r²SCAN+rVV10 gives adsorbed COF₂ on hydroxylated alpha-Al₂O₃(0001), 15.3 bridging OH/nm² (intact molecule, surface coverage 0.73 nm^-2) (remark: not checked against measurements) an E_slab+ads − E_slab − E_ads,free of -0.58 eV.

RPBE-D3//r²SCAN+rVV10 gives RuCpEt(CO)2 adsorbed on amorphous SiO2 with 4.1 OH per nm² (intact molecule, surface coverage 0.69 nm^-2) (remark: the same calculation in r2SCAN+rVV10 missed its lab check; one small patch, and a learned potential made the glass; the surface is metastable, as it has a lower form) an E_slab+ads − E_slab − E_ads,free of -0.87 eV.

HSE06-D3//r²SCAN+rVV10 gives PhSH adsorbed on diamond(100)-(2×1), with one H on each dimer atom (intact molecule, surface coverage 0.99 nm^-2) (remark: not checked against measurements) an E_slab+ads − E_slab − E_ads,free of -0.56 eV.

rev-vdW-DF2 gives O3 adsorbed on TiN(111), with a full layer of NH in the places of the next N (coverage 1.08 per nm², intact) (remark: not checked against measurements; an idealized termination; at best metastable, as a reacted form is lower in r2SCAN+rVV10; a bond of the surface opens) an E_slab+ads − E_slab − E_ads,free of -2.60 eV.

rev-vdW-DF2//r²SCAN+rVV10 predicts that PH₃ on 4H-polytype SiC(0001) whose top Si atoms each carry one OH (intact molecule, surface coverage 1.02 nm^-2) (remark: not checked against measurements; an idealized termination) has an E_slab+ads − E_slab − E_ads,free of -0.18 eV.

HSE06-D3//r²SCAN+rVV10 predicts that acetic acid adsorbed on fluorinated rutile SnO2(110), with 4.7 terminal F and 4.7 bridging F per nm² (coverage 0.78 per nm², intact) (remark: not checked against measurements; depends on the slab's thickness) has an E_slab+ads − E_slab − E_ads,free of -0.83 eV.

r²SCAN+rVV10 in VASP predicts that AlHMe2 adsorbed on a free monolayer of MoS2 (coverage 0.72 per nm², intact) (remark: not checked against measurements; counts from the monomer, though the vapour can be largely dimers) has an E_slab+ads − E_slab − E_ads,free of -0.59 eV.

r²SCAN+rVV10 predicts that MeSH adsorbed on bare W(110) (intact molecule, surface coverage 0.88 nm^-2) (remark: this method missed its lab check; at best metastable, as a reacted form is lower in r2SCAN+rVV10) has an E_slab+ads − E_slab − E_ads,free of -1.89 eV.

RPBE//rev-vdW-DF2 gives F adatom on Ru(0001) already carrying 11.8 O atoms/nm² (lateral cell area: 1.02 nm²) (remark: the same calculation in rev-vdW-DF2 missed its lab check on clean surfaces) a chemisorption or physisorption energy (negative if bound) of -2.99 eV and a ΔE_ads relative to the clean surface (positive = weaker adsorption) of 0.75 eV.

optB88-vdW//rev-vdW-DF2 gives SiH₄* on Cl-precovered Mo(110), 5.3 Cl nm⁻² (lateral cell area: 1.12 nm²) (remark: the same calculation in rev-vdW-DF2 missed its lab check on clean surfaces; the layer rearranges into a higher form than its reference, and a lower one may exist; it may split as it lands) a chemisorption or physisorption energy (negative if bound) of -1.43 eV.

rev-vdW-DF2 gives Ir(EtCp)(chd) adsorbed on Ir(111) precovered with 1.2 (EtCp) per nm² (1.61 nm² cell, chd: 1,3-cyclohexadiene) (remark: this method missed its lab check on clean surfaces) a chemisorption or physisorption energy (negative if bound) of -1.00 eV and a ΔE_ads relative to the clean surface (positive = weaker adsorption) of 0.29 eV.

optB88-vdW//rev-vdW-DF2 gives CH₃OH on Al-terminated θ-CuAl₂(001) (remark: the same calculation in rev-vdW-DF2 missed its lab check) a chemisorption or physisorption energy (negative if bound) of -0.83 eV and a formation energy (gas-phase references: CH₄, H₂O, H₂) of 0.32 eV.

ωB97M-V//r²SCAN+rVV10 predicts that HF at the β-Si₃N₄(0001) surface, 6.0 Si–H bonds and 6.0 NH per nm² (intact molecule, surface coverage 0.67 nm^-2) (remark: not checked against measurements) has an E_slab+ads − E_slab − E_ads,free of -0.42 eV.

HSE06-D3//r²SCAN+rVV10 predicts that (3-aminopropyl)triethoxysilane adsorbed on Si0.5Ge0.5(100)-(2×1), with one H on each dimer atom (intact molecule, surface coverage 0.41 nm^-2) (remark: not checked against measurements; one random arrangement of the alloy) has an E_slab+ads − E_slab − E_ads,free of -0.76 eV.

optB88-vdW//rev-vdW-DF2 predicts that iPr-dad adsorbed on Co/Si-terminated CoSi(100) precovered with 15.4 Si per nm² (1.56 nm² cell, iPr-dad: 1,4-diisopropyl-1,4-diazabutadiene) (remark: the same calculation in rev-vdW-DF2 missed its lab check on clean surfaces; the surface itself rearranges; an adsorbed state may be short-lived; the layer is metastable) has a chemisorption or physisorption energy (negative if bound) of -2.72 eV and a ΔE_ads relative to the clean surface (positive = weaker adsorption) of 0.02 eV.

HSE06-D3//r²SCAN+rVV10 predicts that Hf(OMe)4 adsorbed on Si(100)-(2×1), with one H on each dimer atom (intact molecule, surface coverage 0.85 nm^-2) (remark: not checked against measurements; counts from the monomer, though the vapour can be largely dimers) has an E_slab+ads − E_slab − E_ads,free of -0.59 eV.

rev-vdW-DF2//r²SCAN+rVV10 predicts that AlMe2Cl adsorbed on GaN(0001), with three Cl for every four top Ga atoms (coverage 0.95 per nm², intact) (remark: not checked against measurements; the slab has an unscreened polarization field; counts from the monomer, though the vapour can be largely dimers; at best metastable, as a reacted form is lower in r2SCAN+rVV10; a bond of the surface opens) has an E_slab+ads − E_slab − E_ads,free of -0.42 eV.

RPBE-D3//r²SCAN+rVV10 gives AlCl₃/AlN(101̄0) with Al–F capping on every top Al and N–H capping on every top N (intact molecule, surface coverage 1.08 nm^-2) (remark: not checked against measurements; counts from the monomer, though the vapour can be largely dimers) an E_slab+ads − E_slab − E_ads,free of -1.10 eV.

optB88-vdW//rev-vdW-DF2 predicts that SiH₂F₂(ads) on the mixed Mo–Si termination of tetragonal MoSi₂(110) (remark: the same calculation in rev-vdW-DF2 missed its lab check) has a chemisorption or physisorption energy (negative if bound) of -1.14 eV and a formation energy (gas-phase references: HF, SiH₄, H₂) of -3.72 eV.

rev-vdW-DF2 gives TaBr5 adsorbed on Al-terminated Al3Ta(110) (remark: this method missed its lab check) a chemisorption or physisorption energy (negative if bound) of -2.36 eV and an energy of formation from Ta(s), HBr(g) and H₂(g) of -6.28 eV.

r²SCAN+rVV10 gives NH₂ on clean In₀.₅Ga₀.₅As(110) (intact molecule, surface coverage 0.69 nm^-2) (remark: this method missed its lab check; the alloy is an ordered stand-in) an E_slab+ads − E_slab − E_ads,free of -1.83 eV.

RPBE//rev-vdW-DF2 gives NbF₃ adsorbed on the Si-terminated NbSi₂(101̄2) surface (remark: the same calculation in rev-vdW-DF2 missed its lab check; the surface itself rearranges; some starts fell apart, so it may be short-lived) a chemisorption or physisorption energy (negative if bound) of -2.40 eV and an energy of formation from Nb(s), HF(g) and H₂(g) of -3.18 eV.

r²SCAN+rVV10//rev-vdW-DF2 gives SiCl₂ on Si-terminated tetragonal WSi₂(112) (remark: the same calculation in rev-vdW-DF2 missed its lab check) a chemisorption or physisorption energy (negative if bound) of -2.61 eV and a formation energy (gas-phase references: HCl, SiH₄, H₂) of -2.53 eV.

r²SCAN+rVV10 predicts that HfCp2Cl2 adsorbed on amorphous HfO2 with 6.7 OH per nm² (coverage 0.84 per nm², intact) (remark: not checked against measurements; one small patch, and a learned potential made the glass) has an E_slab+ads − E_slab − E_ads,free of -1.34 eV.

ωB97M-V//r²SCAN+rVV10 predicts that GaMe3 adsorbed on bare bixbyite In2O3(111) (intact molecule, surface coverage 0.56 nm^-2) (remark: not checked against measurements; at best metastable, as a reacted form is lower in r2SCAN+rVV10) has an E_slab+ads − E_slab − E_ads,free of -1.62 eV.

rev-vdW-DF2 gives the SiH₂Cl₂/TiSi₂(021) adsorption system (C49 phase, Si outermost layer, axes ordered a < c < b) (remark: this method missed its lab check; some starts fell apart, so it may be short-lived) a chemisorption or physisorption energy (negative if bound) of -0.33 eV and a formation energy (gas-phase references: HCl, SiH₄, H₂) of -1.92 eV.

ωB97M-V//r²SCAN+rVV10 predicts that HNMe2 adsorbed on bare anatase TiO2(101) (intact molecule, surface coverage 0.86 nm^-2) has an E_slab+ads − E_slab − E_ads,free of -1.54 eV.

RPBE//rev-vdW-DF2 gives CH3NH2 adsorbed on Rh(111) (remark: the same calculation in rev-vdW-DF2 missed its lab check) a chemisorption or physisorption energy (negative if bound) of -0.59 eV and a formation energy (gas-phase references: CH₄, NH₃, H₂) of 0.57 eV.

ωB97M-V//r²SCAN+rVV10 predicts that HF/m-WO₃(001) (clean surface) (intact molecule, surface coverage 0.92 nm^-2) (remark: not checked against measurements) has an E_slab+ads − E_slab − E_ads,free of -0.73 eV.

rev-vdW-DF2 gives tBuNH2 adsorbed on bare RuAl(110) (intact molecule, surface coverage 1.00 nm^-2) (remark: the same calculation in r2SCAN+rVV10 missed its lab check) an E_slab+ads − E_slab − E_ads,free of -1.33 eV.

rev-vdW-DF2 gives CF on clean NiAl(110) (intact molecule, surface coverage 1.08 nm^-2) (remark: the same calculation in r2SCAN+rVV10 missed its lab check; at best metastable, as a reacted form is lower in r2SCAN+rVV10) an E_slab+ads − E_slab − E_ads,free of -4.14 eV.

r²SCAN+rVV10 predicts that benzene adsorbed on hydroxylated monoclinic ZrO2(-111), with 4.5 bridging OH per nm² (intact molecule, surface coverage 0.75 nm^-2) (remark: not checked against measurements) has an E_slab+ads − E_slab − E_ads,free of -0.78 eV.